Simulation summary

Q: What does PBEsol on r²SCAN geometries give for slip by 1/3[1$\bar{1}$00] on the (0001) plane in Be (space group P6$_{3}$/mmc) (remark: not checked against measurements)?
A: The unstable stacking fault energy (relaxed only along the normal) is 830 mJ/m² and the fault energy after the whole slip (relaxed only along the normal) is 496 mJ/m².

Task: estimate the DFT (r2SCAN) result for the Σ5 (430)/(100)[001] asymmetric tilt grain boundary in diamond-cubic Si (remark: not checked against measurements).
Answer: grain boundary energy 0.443 J/m² and excess volume per area 0.10 Å

Q: What does r²SCAN+rVV10 give for the reaction Si3H8(g) + H* → SiH3* + Si2H6(g) (exchange with a surface group; the molecule's Si atom gives one of its own H atoms to the leaving group, and takes the surface's) at a surface Si atom on H-covered Si$_{0.5}$Ge$_{0.5}$(001) 2×1 surface, epitaxially strained by −2.0% to match Si (2.36 nm² cell) (remark: not checked against measurements; one random arrangement of the alloy)?
A: The adsorption energy before reaction (negative if bound) is -0.44 eV, the reaction energy (from the separated reactants to the separated products) is -0.24 eV, the reaction energy (from the separated reactants to the adsorbed products, before desorption) is -0.44 eV and the desorption energy of the gaseous product is 0.20 eV.

Q: What does r²SCAN-D4//PBE0-D3(BJ) give for the gas-phase reaction SnMe(NMe2)3 + HF → SnMeF(NMe2)2 + HNMe2 (remark: not checked against measurements)?
A: The reaction enthalpy at 298 K is -78.1 kJ/mol.

Task: estimate the r²SCAN-D4/SMD//B3LYP-D4 result for the aqueous cleavage of the B-N bond of B(OH)2-NHBH2 (a cluster model of boron nitride) by H3PO4 (3 further explicit waters, etchant at 1 mol/L, associative path) (remark: this method missed its lab check).
Answer: Gibbs energy of the third intermediate relative to the separated reactants (adduct, 25 °C) 50.0 kJ/mol, Gibbs energy of the fourth transition state relative to the separated reactants (B-N breaks and H transfer, 25 °C) 64.1 kJ/mol and Gibbs energy of the product complex relative to the separated reactants (25 °C) 0.5 kJ/mol

Q: What does LAK give for Li2CuAs (space group P63/mmc) (r2SCAN structure)?
A: The mean Fermi velocity is 5.31 ×10⁵ m/s.

Q: What does DFT (r2SCAN) give for an In atom (neighbours O at 2.11, 2.12, 2.16, 2.19, 2.21 and 2.24 Å; nearest metal In at 3.13 Å; 4.6 Å from the defect) at an O vacancy (charge +1; the missing O was bonded to 2 In and 1 Ga; nearest metals Ga at 1.7 Å, In at 2.2 Å, In at 2.4 Å, Ga at 3.2 Å and Zn at 3.4 Å) in amorphous In-Ga-Zn-O (In:Ga:Zn = 3:1:2) (remark: not checked against measurements; a learned potential made the glass; it may ionize in a larger cell; this method's Ga and In couplings were 30 to 70% too small in two measured radicals; the isotropic part lacks core polarization; this form is never the stable one in HSE06)?
A: The isotropic ¹¹⁵In hyperfine coupling is 74.2 MHz, the principal ¹¹⁵In hyperfine value (smallest in size) is 70.0 MHz, the principal ¹¹⁵In hyperfine value (middle in size) is 70.6 MHz and the principal ¹¹⁵In hyperfine value (largest in size) is 82.1 MHz.

Q: What does rev-vdW-DF2 give for the reaction RuOF4(g) + 1/2 CH3CH(CH3)OH(g) → Ru(s) + 3/2 CF2O(g) + 3/2 H2(g) + HF(g) (remark: this method missed its lab check, putting depositions too far uphill)?
A: The electronic reaction energy is -1.65 eV, the reaction free energy with each gas at 1 bar (200 °C) is -3.51 eV, the reaction free energy with each gas at 1 bar (300 °C) is -3.82 eV and the reaction free energy with each gas at 1 bar (400 °C) is -4.14 eV.

Q: What does ωB97X-D3(BJ) give for the product complex (PC) for the ligand exchange Ti(CH$_{3}$)Cl$_{3}$(g) + Al(CH$_{3}$)$_{3}$(g) → Ti(CH$_{3}$)$_{2}$Cl$_{2}$(g) + Al(CH$_{3}$)$_{2}$Cl(g) (singlet)?
A: The Ti-Cl distance (bond that the reaction breaks) is 2.50 Å, the Ti-Cl Mayer bond order (bond that the reaction breaks) is 0.56, the Al-C distance (bond that the reaction breaks) is 4.31 Å, the Al-C Mayer bond order (bond that the reaction breaks) is 0.00, the Ti-C distance (bond that the reaction forms) is 2.03 Å and the Ti-C Mayer bond order (bond that the reaction forms) is 1.20.

Q: What does LAK on r²SCAN geometries give for an O atom (bonded to 1 Ga and 2 Zn at 1.79 to 1.97 Å) in a-InGaZnO$_{4}$ (cooling rate 3 K/ps) (defect-free, quenched sample 8) (remark: such values missed their lab check; a learned potential made the glass)?
A: The quadrupole coupling C_Q of ¹⁷O is 4.54 MHz.

Q: What does RPBE on rescaled r²SCAN geometries give for a suspended 1.18 nm diameter [111]-oriented nanowire of Mo (space group Im$\bar{3}$m) (19 atoms per repeat, 300 K, current along the wire) (remark: not checked against measurements)?
A: The ballistic conductance is 19.1 G₀, the ballistic conductance per cross-sectional area is 1.34 ×10¹⁵ S/m², the ratio to the bulk's ballistic conductance per area is 1.10 and the ratio to the bulk's conductivity (at the same constant relaxation time) is 0.724.

Q: What does rev-vdW-DF2 give for Ru(PF$_{3}$)$_{2}$ adsorbate on RuAl(100), Al-terminated (remark: this method missed its lab check)?
A: The formation energy (against Ru(s), HF(g), PH3(g) and H2(g)) is -5.46 eV.

Q: What does r²SCAN+rVV10 give for the band of the O-H stretch of weakly hydrogen-bonded OH bonded to three Mg and Mo (2 modes per cell) at the reacting site after the step O-H* + MoO2Cl2 → O-MoO2Cl* + HCl on hydroxylated MgO(111), with 13.1 bridging OH per nm² (0.9 nm² cell) (remark: the product may have lower forms)?
A: The mean length of the stretching bonds is 0.964 Å, the Cartesian force constant between the bond's two atoms (along the bond) is 48.2 eV/Å² and the hydrogen-bond length from H to Cl is 2.51 Å.

Q: What does DFT (r2SCAN) give for a Zn atom (bonded to 4 O; 3.05 Å from the defect) at interstitial H (charge -1; as H on metal; nearest metals Ga at 1.6 Å, Ga at 2.4 Å, Zn at 2.5 Å, Zn at 3.0 Å and In at 3.5 Å) in amorphous In-Ga-Zn-O (In:Ga:Zn = 2:2:1) (remark: such values missed their lab check; a learned potential made the glass; usually not the lowest form at this charge; includes a lasting rearrangement of the glass)?
A: The quadrupole coupling C_Q of ⁶⁷Zn is 13.4 MHz and the field-gradient asymmetry η is 0.81.

Task: estimate the PBEsol on r²SCAN+rVV10 geometries result for a free-standing (-111) film of 5 cation layers cut from monoclinic (P21/c) ZrO2 (with 2 × (O replaced by NH) on each face per 44 Å² cell) (remark: not checked against measurements; sensitive to the arrangement of H).
Answer: magnitude of the difference between its faces' vacuum levels 0.00 eV

Task: estimate the transition-state theory on rev-vdW-DF2//r²SCAN+rVV10 result for H2 adsorbed on amorphous SiO2 with 4.1 OH per nm², carrying the product of O-H* + Ru(dmpd)2 → O-Ru(dmpd)* + Hdmpd (1.45 nm² cell, gas at 10 Pa) (remark: not checked against measurements; one patch of a glass that a learned potential made; the precursor's own reaction is doubtful; the slab has a lower form).
Answer: log10 of the equilibrium fractional coverage by the intact molecule, ignoring reactions (250 °C) -6.3

Q: What does transition-state theory on optB88-vdW//r²SCAN+rVV10 give for the reaction N-H* + AlMe3 → N-AlMe2* + CH4 (AlMe3 = trimethylaluminium) on amorphous Si3N4 with 4.3 NH2 and 4.3 NH per nm² (1.16 nm² cell, gas at 10 Pa) (remark: r2SCAN+rVV10 missed its lab check on sticking probabilities; its edge-sharing tetrahedra may be unusually reactive; one patch of a glass that a learned potential made; the slab has a lower form)?
A: The Arrhenius activation energy of the reaction from the adsorbed state (250 °C) is 0.89 eV, the log10 of the rate constant of the reaction from the adsorbed state in s⁻¹ (250 °C) is 3.9, the log10 of the reverse rate constant in s⁻¹ (250 °C) is 1.3 and the log10 of the reaction probability per collision (250 °C) is -0.6.

Task: estimate the HSE06 ΔSCF on r²SCAN geometries result for a Ga atom (neighbours O at 1.86, 1.87, 1.95 and 2.17 Å; H at 1.57 Å; nearest metal Ga at 2.85 Å; 1.58 Å from the defect) at interstitial H (charge -1; as H on metal; nearest metals Ga at 1.6 Å, Ga at 2.8 Å, Ga at 2.9 Å, Ga at 3.0 Å and Ga at 3.2 Å) in Ga$_{2}$O$_{3}$ in the amorphous phase (remark: not checked against measurements; a learned potential made the glass; usually not the lowest form at this charge; without the cell's charged background, about 0.2 eV higher per unit of positive charge).
Answer: core-level Ga 2p binding-energy shift (relative to its element's mean in the defect-free film) -0.64 eV

Q: What does ωB97M-V/C-PCM//B3LYP-D4 give for the cleavage of the Ga–Sb bond by HF in water for the Ga(OH)$_{2}$(H$_{2}$O)-SbH$_{2}$ cluster model of GaSb (3 further explicit waters, etchant at 1 mol/L, a path on which the metal first binds the new group) (remark: this method missed its lab check; the metal has fewer neighbors than in many solids, so may react far more easily than its film; the metal may hold too few waters; ωB97M-V's barriers on metals are below measured ones)?
A: The Gibbs energy barrier at 25 °C (largest rise from the reactants or any minimum reached first) is 114.1 kJ/mol and the log10 of the Eyring rate per bond in s⁻¹ (25 °C, 1 mol/L of etchant) is -7.2.

Q: What does HSE06 on r²SCAN geometries give for a Zn atom (neighbours O at 1.94, 1.97, 1.99 and 2.02 Å; nearest metal Ga at 2.86 Å; 2.21 Å from the defect) at interstitial H (charge +1; as a hydroxyl; nearest metals Zn at 2.2 Å, Zn at 2.4 Å, Zn at 2.4 Å, Ga at 2.6 Å and Zn at 2.8 Å) in amorphous In-Ga-Zn oxide (In:Ga:Zn = 1:3:6) (remark: such values missed their lab check; a learned potential made the glass; includes a lasting rearrangement of the glass)?
A: The quadrupole coupling C_Q of ⁶⁷Zn is 16.2 MHz and the field-gradient asymmetry η is 0.78.

Q: What does r²SCAN on r²SCAN+rVV10 geometries give for a Xe atom (bonded to Hf of the surface) of reacted XeF2 (split into Xe (on Hf) and 2 × F (on Hf)) on HfO$_{2}$($\bar{1}$11) (monoclinic, hydroxylated, 2.3 terminal OH nm⁻² + 2.3 bridging OH nm⁻²) (coverage 0.76 per nm²) (remark: other products may be lower)?
A: The Bader charge of Xe (ground state) is 0.03 e, the Bader charge of Xe (with the core hole, counting its charge) is 0.95 e and the adsorbate's gain of Bader electrons with the core hole (which overstates the charge transfer) is 0.09.

Q: What does optB88-vdW//rev-vdW-DF2 give for the surface reaction Ir(CH$_{2}$CHCH$_{2}$)(ads) + H(ads) → Ir(ads) + CH$_{3}$CHCH$_{2}$(ads) on Si-terminated IrSi(011) (b < a < c setting) (remark: this method puts whole depositions too far uphill)?
A: The reaction energy (each species adsorbed separately) is 0.73 eV.

Q: What does rev-vdW-DF2 give for scission of surface-bound Al(CH$_{3}$)$_{3}$F into surface-bound Al(CH$_{3}$)$_{2}$F and CH$_{3}$ on Rh(111) (remark: this method missed its lab check; a bond is so stretched that an adsorbate may be little more than its pieces; a pose with a barely broken bond is lower; the path may not begin at the reactant's pose; DFT didn't follow the whole path)?
A: The activation barrier from the adsorbed reactant is 0.13 eV.

Task: estimate the harmonic transition-state theory on rev-vdW-DF2 result for the reaction PF2* → PF* + F* on Si-terminated MnP-type RhSi(011) (axes b < a < c) (remark: this method missed its lab check on barriers).
Answer: log10 of the forward rate constant in s⁻¹ (200 °C) 10.0, log10 of the forward rate constant in s⁻¹ (300 °C) 10.5, log10 of the forward rate constant in s⁻¹ (400 °C) 10.8 and log10 of the backward rate constant in s⁻¹ (300 °C, per site at unit coverages) 0.7

Q: What does r²SCAN+rVV10 on rev-vdW-DF2 geometries give for an ordered monolayer of the thiol C11H24S (R-SH → RS* + H*, R = undecyl, H* on a surface anion) on pristine (001) facet of monoclinic-phase WO$_{3}$ (1.84 molecules per nm², 1 per cell) (remark: not checked against measurements; protons moved, so the layer isn't quite the equation's product)?
A: The reaction energy per molecule (from the uncoated surface and the gas, negative if favourable) is -1.75 eV.

Q: What does r²SCAN with semicore states give for a Ga atom (bonded to 4 O at 1.80 to 1.93 Å) in a-Ga-Zn-O (cation ratio Ga:Zn = 2:1) (defect-free, quenched sample 1) (remark: such values missed their lab check; a learned potential made the glass)?
A: The quadrupole coupling C_Q of ⁷¹Ga is 18.6 MHz.

Q: What does r²SCAN-D4//ωB97X-D3(BJ) give for gaseous MnCl(CO)3 (name: tricarbonylchloromanganese) (remark: not checked against measurements)?
A: The adiabatic ionization energy is 8.36 eV, the vertical electron affinity is 1.89 eV and the adiabatic electron affinity is 2.29 eV.

Q: What does DFT (r2SCAN) give for a Sc dopant on a Ti site in anatase TiO$_{2}$ (charge -1)?
A: The Bader charge of O (mean over 4 atoms 2.0 Å from the defect's centre) is -1.18 e, the Bader charge of O (mean over 2 atoms 2.1 Å from the defect's centre) is -1.19 e, the Bader charge of Ti (mean over 4 atoms 3.1 Å from the defect's centre) is 2.32 e, the Bader charge of Ti (mean over 4 atoms 3.8 Å from the defect's centre) is 2.32 e and the Bader charge of O (one atom 3.9 Å from the defect's centre) is -1.17 e.

Task: estimate the PBE0-D3(BJ)//ωB97X-D3(BJ) result for the gas-phase dissociative ionization e⁻ + Ru(CO)3(PMe3) → Ru(CO)2(PMe3) + CO⁺ + 2 e⁻ (remark: not checked against measurements).
Answer: thermochemical threshold energy at 0 K 16.02 eV

Q: What does RPBE//rev-vdW-DF2 give for the reaction SiCl3CH3* → CH3* + SiCl3* on Si-terminated C54-TiSi2(111) (remark: the reactant is unbound in this method, so this means little)?
A: The activation barrier from the adsorbed reactant is 2.37 eV.

Q: What does harmonic transition-state theory on RPBE//rev-vdW-DF2 give for the loss of one O atom from adsorbed COOH to the Co(0001) surface, leaving COH* and O*?
A: The log10 of the forward rate constant in s⁻¹ (200 °C) is 2.1, the log10 of the forward rate constant in s⁻¹ (300 °C) is 4.0, the log10 of the forward rate constant in s⁻¹ (400 °C) is 5.3 and the log10 of the backward rate constant in s⁻¹ (300 °C, per site at unit coverages) is 1.0.

Task: estimate the harmonic transition-state theory on r²SCAN+rVV10//rev-vdW-DF2 result for the reaction Al(CH3CH(CH3)O)(N(CH3)2)2* → Al(CH3CH(CH3)O)(N(CH3)2)* + N(CH3)2* on Al-terminated γ-TiAl(110) (remark: the same calculation in rev-vdW-DF2 missed its lab check on barriers; the slab's lower magnetic state isn't used).
Answer: log10 of the forward rate constant in s⁻¹ (200 °C) 6.2, log10 of the forward rate constant in s⁻¹ (300 °C) 7.6, log10 of the forward rate constant in s⁻¹ (400 °C) 8.6, log10 of the backward rate constant in s⁻¹ (300 °C, per site at unit coverages) 8.1 and log10 of the reaction probability per collision from the gas (300 °C) 0.0